Simulation summary

1. Sc6BiSb3As2 [#12]: r2SCAN plasma frequency ωp 2.45 eV, rms electron group velocity at EF 6.00 ×10⁵ m/s, figure of merit ρ0λ 50.4 ×10⁻¹⁶ Ω m², minimum plasma frequency 2.32 eV, maximum plasma frequency 2.56 eV, ρλ along the most favorable axis 44.8 ×10⁻¹⁶ Ω m²
2. Ag4Au3Zn [#12]: r2SCAN plasma frequency ωp 7.91 eV, rms electron group velocity at EF 12.2 ×10⁵ m/s, figure of merit ρ0λ 10.0 ×10⁻¹⁶ Ω m², minimum plasma frequency 7.47 eV, maximum plasma frequency 8.19 eV, ρλ along the most favorable axis 9.18 ×10⁻¹⁶ Ω m²
3. CrFe14Co [#65]: r2SCAN plasma frequency ωp 4.54 eV, rms electron group velocity at EF 4.28 ×10⁵ m/s, figure of merit ρ0λ 12.2 ×10⁻¹⁶ Ω m², minimum plasma frequency 4.45 eV, maximum plasma frequency 4.61 eV, ρλ along the most favorable axis 11.5 ×10⁻¹⁶ Ω m²
4. Sr2InZrO6 [#14]: r2SCAN plasma frequency ωp 1.20 eV, rms electron group velocity at EF 1.06 ×10⁵ m/s, figure of merit ρ0λ 40.2 ×10⁻¹⁶ Ω m², minimum plasma frequency 1.16 eV, maximum plasma frequency 1.24 eV, ρλ along the most favorable axis 39.5 ×10⁻¹⁶ Ω m²
5. La6NiRhIn2 [#2]: r2SCAN plasma frequency ωp 2.25 eV, rms electron group velocity at EF 2.89 ×10⁵ m/s, figure of merit ρ0λ 30.3 ×10⁻¹⁶ Ω m², minimum plasma frequency 1.86 eV, maximum plasma frequency 2.56 eV, ρλ along the most favorable axis 25.0 ×10⁻¹⁶ Ω m²
6. ZrAs2 [#129]: r2SCAN plasma frequency ωp 5.28 eV, rms electron group velocity at EF 8.08 ×10⁵ m/s, figure of merit ρ0λ 15.8 ×10⁻¹⁶ Ω m², minimum plasma frequency 2.47 eV, maximum plasma frequency 6.22 eV, ρλ along the most favorable axis 11.9 ×10⁻¹⁶ Ω m²
7. TaW3 [#166]: r2SCAN plasma frequency ωp 6.33 eV, rms electron group velocity at EF 8.46 ×10⁵ m/s, figure of merit ρ0λ 11.6 ×10⁻¹⁶ Ω m², minimum plasma frequency 6.17 eV, maximum plasma frequency 6.63 eV, ρλ along the most favorable axis 10.3 ×10⁻¹⁶ Ω m²
8. Sr3In2 [#15]: r2SCAN plasma frequency ωp 2.24 eV, rms electron group velocity at EF 3.20 ×10⁵ m/s, figure of merit ρ0λ 34.1 ×10⁻¹⁶ Ω m², minimum plasma frequency 2.05 eV, maximum plasma frequency 2.44 eV, ρλ along the most favorable axis 30.8 ×10⁻¹⁶ Ω m²
9. AuZr4S8 [F-43m]: r2SCAN plasma frequency ωp 2.22 eV, rms electron group velocity at EF 3.78 ×10⁵ m/s, figure of merit ρ0λ 38.7 ×10⁻¹⁶ Ω m²
10. Ni12B5As [#71]: r2SCAN plasma frequency ωp 3.00 eV, rms electron group velocity at EF 2.47 ×10⁵ m/s, figure of merit ρ0λ 14.8 ×10⁻¹⁶ Ω m², minimum plasma frequency 2.68 eV, maximum plasma frequency 3.27 eV, ρλ along the most favorable axis 12.7 ×10⁻¹⁶ Ω m²
11. Zr2Ni9Cu [#123]: r2SCAN plasma frequency ωp 3.04 eV, rms electron group velocity at EF 2.90 ×10⁵ m/s, figure of merit ρ0λ 17.4 ×10⁻¹⁶ Ω m², minimum plasma frequency 2.07 eV, maximum plasma frequency 3.42 eV, ρλ along the most favorable axis 13.5 ×10⁻¹⁶ Ω m²
12. ScMg6Zr [P4/mmm]: r2SCAN plasma frequency ωp 3.05 eV, rms electron group velocity at EF 5.33 ×10⁵ m/s, figure of merit ρ0λ 30.6 ×10⁻¹⁶ Ω m², minimum plasma frequency 2.90 eV, maximum plasma frequency 3.13 eV, ρλ along the most favorable axis 28.8 ×10⁻¹⁶ Ω m²
13. HfNiIr [P63/mmc]: r2SCAN plasma frequency ωp 4.36 eV, rms electron group velocity at EF 4.46 ×10⁵ m/s, figure of merit ρ0λ 12.5 ×10⁻¹⁶ Ω m², minimum plasma frequency 4.16 eV, maximum plasma frequency 4.73 eV, ρλ along the most favorable axis 10.5 ×10⁻¹⁶ Ω m²
14. Ta6VMo [I4/mmm]: r2SCAN plasma frequency ωp 4.75 eV, rms electron group velocity at EF 3.95 ×10⁵ m/s, figure of merit ρ0λ 9.55 ×10⁻¹⁶ Ω m², minimum plasma frequency 4.58 eV, maximum plasma frequency 5.07 eV, ρλ along the most favorable axis 8.95 ×10⁻¹⁶ Ω m²
15. Cu3GeO4 [#121]: r2SCAN+U plasma frequency ωp 0.54 eV, rms electron group velocity at EF 0.94 ×10⁵ m/s, figure of merit ρ0λ 169 ×10⁻¹⁶ Ω m², minimum plasma frequency 0.46 eV, maximum plasma frequency 0.58 eV, ρλ along the most favorable axis 157 ×10⁻¹⁶ Ω m²
16. V5Cr4Ni [#123]: r2SCAN plasma frequency ωp 4.24 eV, rms electron group velocity at EF 3.24 ×10⁵ m/s, figure of merit ρ0λ 9.86 ×10⁻¹⁶ Ω m², minimum plasma frequency 3.45 eV, maximum plasma frequency 4.59 eV, ρλ along the most favorable axis 8.29 ×10⁻¹⁶ Ω m²